compound	space group	case	functional	remark	result
WCl$_{5}$ on a fluorinated β-Ga$_{2}$O$_{3}$(010) slab with 2.9 terminal and 8.7 bridging F per square nanometre	-	coverage 0.73 per nm², intact	rev-vdW-DF2//r²SCAN+rVV10	not checked against measurements; the surface is metastable, as it has a lower form; at best metastable, as a reacted form is lower in r2SCAN+rVV10; a bond of the surface opens	adsorbate binding energy E$_{b}$ (more negative = stronger binding) -1.84 eV
initially clean buckled-dimer Si(100)-p(2×2) with 13.5 F atoms added per nm²	-	one impact of a neutral 5 eV Cl atom, incident along the normal, aimed at a point 0.1 Å from the highest Si atom, on a line that passes 1.30 Å from F 0.8 Å above the top and 1.50 Å from F 0.6 Å above the top, slab at 0 K, depths below the host's highest atom, negative above it	r²SCAN molecular dynamics	one trajectory, not a mean	slab kinetic energy at 116.3 fs 2.72 eV; slab kinetic energy at 158.7 fs 2.76 eV; slab kinetic energy at 201.5 fs 2.73 eV; slab kinetic energy at 242.1 fs 2.96 eV
amorphous Ta$_{2}$O$_{5}$ surface with OH at an areal density of 4.7 nm⁻²	-	surface O atom (bonded to 2 H and Ta; donating an H bond to O; 2.0 Å below the adsorbate-free surface's top heavy atom) beside reacted SiH2Cl2 (split into ClH2Si (on O) and Cl (on Ta)), coverage 0.79 per nm²	HSE06 ΔSCF on r²SCAN+rVV10 geometries	its lab check passed, but had no case like this; one small patch, and a learned potential made the glass; the surface is metastable, as it has a lower form; other products may be lower	O 1s core-level binding energy (CLBE, from the surface's pre-adsorption vacuum level, aligned to one measured peak) 539.17 eV; E$_{B}$(O 1s) − E$_{B}$(substrate O 1s) 3.86 eV
amorphous oxide with a metal composition of In:Ga:Zn = 2:1:2	-	O atom (bonded to 2 In and 1 Zn; 3.94 Å from the defect) at interstitial H (charge -1; as H on metal; nearest metals Zn at 1.7 Å, Ga at 2.0 Å, Zn at 2.0 Å, Ga at 3.1 Å and Zn at 3.2 Å)	LAK on r²SCAN geometries	such values missed their lab check; a learned potential made the glass; usually not the lowest form at this charge	nuclear quadrupole coupling constant C_Q of ¹⁷O 5.02 MHz
reaction Ti(cyclo[CCHCHCHCH])(Cp)* → Ti(Cp)* + cyclo[CCHCHCHCH]* on Si-terminated TiSi(210) (axes b < c < a)	-	-	harmonic transition-state theory on r²SCAN+rVV10//rev-vdW-DF2	the same calculation in rev-vdW-DF2 missed its lab check on barriers; an adsorbate's ring lies on the surface, and has nearly left its metal	log10 k$_{fwd}$ (s⁻¹) at 200 °C 8.9; log10 k$_{fwd}$ (s⁻¹) at 300 °C 9.5; log10 k$_{fwd}$ (s⁻¹) at 400 °C 10.0
amorphous In-Zn oxide (In:Zn = 1:5)	-	O atom (bonded to 4 Zn at 1.93 to 2.03 Å), defect-free, quenched sample 6	LAK on r²SCAN geometries	such values missed their lab check; a learned potential made the glass	nuclear quadrupole coupling constant C_Q of ¹⁷O 3.12 MHz
Ar segregated at the Σ5 (310)[001] symmetric tilt grain boundary in bcc Mo	-	one solute atom per 0.78 nm²	DFT-r2SCAN	only its sign was checked against measurements	effect of solute on work of separation, per solute atom, Rice-Wang (positive = cohesion-enhancing, negative = embrittling), ground-state solute site on either fracture surface -6.79 eV; ΔW$_{sep}$ (solute at its lowest-energy fracture-surface site) -1.39 J/m2
amorphous Ga-Zn mixed oxide with a molar Ga-to-Zn ratio of 5:1	-	O atom (bonded to 3 Ga; 3.94 Å from the defect) at an O vacancy holding one H (charge -1; as H on metal; the missing O was bonded to 3 Ga; nearest metals Ga at 1.6 Å, Ga at 1.7 Å, Ga at 2.2 Å, Ga at 3.2 Å and Ga at 3.3 Å)	LAK on r²SCAN geometries	such values missed their lab check; a learned potential made the glass; metals trap two of the electrons	nuclear quadrupole coupling constant C_Q of ¹⁷O 5.70 MHz
amorphous In-Ga mixed oxide with a molar In-to-Ga ratio of 1:2	-	Ga atom (bonded to 4 O; 3.13 Å from the defect) at an O vacancy (charge +2; the missing O was bonded to 2 In and 1 Ga; nearest metals In at 1.6 Å, Ga at 2.6 Å, In at 2.6 Å, Ga at 3.1 Å and Ga at 3.6 Å)	HSE06 on r²SCAN geometries	such values missed their lab check; a learned potential made the glass; includes a lasting rearrangement of the glass	C_Q(⁷¹Ga) 25.8 MHz
bond-breaking step N$_{2}$H$_{4}$* → NH$_{2}$NH* + hydrogen adatom on iridium (111) with a preadsorbed PF$_{3}$ density of 2.9 nm⁻²	-	1.03 nm² cell	optB88-vdW//rev-vdW-DF2	not checked against measurements	reaction energy at infinite separation of the adsorbed species -0.16 eV
atomically adsorbed hydrogen on I-covered Mo$_{3}$Si(110) (Si-terminated, initial I coverage 5.9 per nm²)	-	1.35 nm² cell	r²SCAN+rVV10//rev-vdW-DF2	the same calculation in rev-vdW-DF2 missed its lab check on clean surfaces	ΔE$_{f}$ (vs. H$_{2}$(g)) -0.08 eV; shift in adsorption energy vs. the clean surface (positive if weaker) 0.06 eV
reactant complex of the gas-phase ligand exchange SiF4 + Si(CH3)3(N(CH3)2) → SiF3N(CH3)2 + SiF(CH3)3	-	singlet	ωB97X-D3(BJ)	-	ΔS(298 K, 1 bar) relative to separated reactants -194.8 J/(mol K); total Hirshfeld charge of the reactant 1 fragment -0.28 e
polar Pca2₁ ZrO$_{2}$ containing La on 6.25% of cation sites together with compensating O-site vacancies on 1.56% of O sites	-	(001) film at -3% biaxial strain, one quasi-random Zr30La2O63 cell, uniform polarization reversal with the polar and spacer layers swapping roles	HSE06 on r²SCAN+rVV10 geometries	-	calculated band gap (at the transition state) 5.04 eV
rhombohedral antimony tritelluride	No. 166	interstitial K atom	r²SCAN+rVV10	-	Bader charge of the K atom in charge state +1 0.71 e
the reaction CH3CH2I* → CH3CHI* + H* on Ru(0001) precovered with 1.3 PhEt per nm²	-	1.59 nm² cell, PhEt: ethylbenzene	RPBE//rev-vdW-DF2	further bonds break past the saddle; the top lies below the separated reactants or products	activation energy from the adsorbed reactant 1.32 eV
InGaZnO4 (R3m) with Ti on 25% of the Zn sites (3.1×10²¹ cm⁻³)	-	crystal with Ga and Zn in separate layers, periodic array of neutral dopants, at the undoped r2SCAN lattice, site symmetry m, no spin-orbit coupling	HSE06 on r²SCAN geometries	not checked against measurements; another form is close in energy, and other methods may prefer it; the valence band edge is ill-defined	mean energy of the second-lowest majority-spin Ti d level in the conduction band relative to the VBM 5.80 eV; bottom of the second-lowest majority-spin Ti d level in the conduction band above the valence band edge 5.65 eV; top of the second-lowest majority-spin Ti d level in the conduction band above the valence band edge 5.88 eV; occupation of the second-lowest majority-spin Ti d level in the CB 0.0 %; fraction on the titanium atom of the second-lowest majority-spin Ti d level in the conduction band 80 %